Simulation summary

formula, system, functional, remark, result
a-SiO2 slab with 4.1 surface OH per nm², "reaction O-H* + MoO2Cl2 → O-MoO2Cl* + HCl at a full inhibitor layer of hexamethyldisilazane (bound by SiMe3(NHSiMe3) + H* → SiC3H9* + SiC3H11N; 2.8 per nm²), A = 1.45 nm² per cell", r2SCAN+rVV10, one patch of a glass that a learned potential made; the slab has a lower form, reacting H-Cl distance at the transition state 1.50 Å; reacting Mo-O distance at the transition state 2.00 Å; reacting O-H distance at the transition state 1.25 Å; reacting Mo-Cl distance at the transition state 2.91 Å
amorphous Al2O3 with 7.2 OH per nm², "reaction [C4H9O3P]H* + HfCl4 → [C4H9O3P]HfCl3* + HCl at a full inhibitor layer of butylphosphonic acid (bound by BuPO3H2 + OH* → PC4H10O3* + H2O; 5.4 per nm²), less one molecule per cell,, 1.11 nm² cell", r2SCAN+rVV10, one patch of a glass that a learned potential made; the reference layer relaxed to a lower form; the slab has a lower form, reacting H-Cl distance at the transition state 1.39 Å; reacting Hf-O distance at the transition state 2.03 Å; reacting O-H distance at the transition state 1.51 Å; reacting Hf-Cl distance at the transition state 2.77 Å
a-HfO2 slab with 6.7 surface OH per nm², "reaction O-H* + MoO2Cl2 → O-MoO2Cl* + HCl at a full inhibitor layer of butanethiol (bound by BuSH + OH* → C4H9S* + H2O; 3.3 per nm²), A = 1.19 nm² per cell", r2SCAN+rVV10, one patch of a glass that a learned potential made, reacting H-Cl distance at the transition state 1.42 Å; reacting Mo-O distance at the transition state 2.15 Å; reacting O-H distance at the transition state 1.44 Å; reacting Mo-Cl distance at the transition state 2.86 Å
a-TiO2 slab with 4.1 surface OH per nm², "reaction O-H* + HfCl4 → O-HfCl3* + HCl at a full inhibitor layer of aniline (bound by aniline + OH* → C6H6N* + H2O; 2.7 per nm²), less one molecule per cell,, A = 1.46 nm² per cell", r2SCAN+rVV10, one patch of a glass that a learned potential made, reacting H-Cl distance at the transition state 1.31 Å; reacting Hf-O distance at the transition state 2.08 Å; reacting O-H distance at the transition state 1.74 Å; reacting Hf-Cl distance at the transition state 3.60 Å